monoclinic TiZr2C2 (C2/m, no. 12), (010) face, 7.0 Å film; HSE12s; work function 3.66 eV
Al3Ga3PAs2Sb3 (Cm); HSE06 hybrid DFT; volume 25.5 Å³ per atom
tetragonal GeSi2 (I41/amd, no. 141), (101) face, 15.2 Å film, hydrogen-capped; DFT-LDA; electron affinity 3.83 eV
orthorhombic GaNi2CoY4 (Pmm2, no. 25); AM05; theoretical band gap 0.00 eV
tetragonal Co2CaSi2N (I4/mmm, no. 139); HSE06 hybrid DFT; theoretical band gap 0.00 eV
SbTe (P-3m1), I substituting for Te (site 2 of 3), 1 in 24; rev-vdW-DF2; lattice constant a 4.365 Å; lattice constant c 23.60 Å; mean distance from the doped site to its 6 nearest neighbours 3.297 Å; change in volume per atom 0.424 %
hexagonal CdPdLa (P-62m, no. 189), (10-10) face, 13.2 Å film; MGGAC; work function 2.96 eV
monoclinic Co9WNbTa (C2, no. 5), substitutional titanium impurity at the niobium site (TiNb), 1 in 4; r2SCAN meta-GGA; density of states within about 0.4 eV of the Fermi level 0.770 states/eV per atom
B3NPAs (Cm), (010) surface, 7.4 Å film; SG4; electron affinity 4.32 eV
orthorhombic Cs3H2F (Immm, no. 71), (001) face, 13.0 Å film; HSE06 hybrid DFT; ionization energy 3.57 eV
tetragonal Ni4BC (I422, no. 97); HSE06 hybrid DFT; volume 8.4 Å³ per atom
monoclinic Ag4SbSe4 (C2/m, no. 12), (110) face, 14.7 Å film; HSE06 hybrid DFT; work function 5.62 eV
trigonal Al3Fe8Sc (P3m1, no. 156); r2SCAN meta-GGA; density of states within about 0.4 eV of the Fermi level 0.671 states/eV per atom; spin polarisation near the Fermi level -30.98 %; largest spin moment on one atom 2.549 μB
double perovskite InNaCs2Br6, neutral interstitial oxygen (O_i), 30-atom cell; r²SCAN+D4; theoretical widest gap near the Fermi level 2.376 eV; theoretical gap between filled and empty levels 2.376 eV
MgBe2Te3 (Cc); PBEsol+D3(BJ) (remark: doubtful: it includes the strain energy of another functional's geometry); formation energy -0.40 eV per atom
monoclinic Cd2MgSeTe2 (C2, no. 5); GGA-PBEsol; theoretical widest gap near the Fermi level 0.393 eV; theoretical gap between filled and empty levels 0.393 eV
Ca2RuGa3 (P63/mmc); HSE06 hybrid DFT (remark: doubtful: it includes the strain energy of another functional's geometry); formation energy -0.49 eV per atom
tetragonal AuPtSc (I4mm, no. 107), neutral vacancy on the gold sublattice (VAu), 27-atom cell, from the pure elements; r2SCAN meta-GGA; formation energy 1.33 eV
monoclinic Nb2TiZnO8 (P2, no. 3), neutral titanium-on-niobium antisite (TiNb) (4-fold site), 24-atom cell; r²SCAN+D3(BJ)-ATM (remark: doubtful: the cell's symmetry or starting geometry may have kept it from a lower structure); theoretical widest gap near the Fermi level 2.796 eV; theoretical gap between filled and empty levels 0.000 eV
tetragonal Al3AgNi2 (P4/mmm, no. 123), (110) face, 4.1 Å film; PBEsol+DMFT; largest lasting moment of a d shell in the paramagnet 0.043 μB; largest instantaneous moment of a d shell 0.932 μB; mass enhancement of the quasiparticles 1.129
Ni6Sc2Si, (100)-oriented slab, about 8 Å thick (on the ordered crystal's own axes); r2SCAN meta-GGA; density of states within about 0.2 eV of the Fermi level 0.636 states/eV per atom
orthorhombic HgCd3S3Se (Amm2, no. 38), neutral cadmium-on-mercury antisite (CdHg), 32-atom cell, from the pure elements; HSE06 hybrid DFT (remark: doubtful: it includes the strain energy of another functional's geometry); formation energy -1.08 eV
monoclinic AuCuNi6Hf8 (Cm, no. 8); PET-OMat-S (machine-learned potential); shear modulus (Hill average) 44.17 GPa; Young's modulus (Hill average) 120.3 GPa; highest zone-centre vibration of the computed cell 221.0 cm⁻¹; energy of mixing from Hf4Ni3Au and Hf4Ni3Cu in the Pm structure -0.072 meV/atom; Poisson's ratio (Hill average) 0.362; longitudinal speed of sound in a polycrystal 4.021 km/s
tetragonal ZnAg3Y4 (P4/mmm, no. 123), substitutional gold impurity at the zinc site (AuZn), 1 in 4; r2SCAN meta-GGA; substitution energy -1.02 eV